Computed values

Task: estimate the PBE+D3(BJ) result for Cd3HgSe4 (space group Pm).
Answer: formation energy from the elements -0.44 eV/atom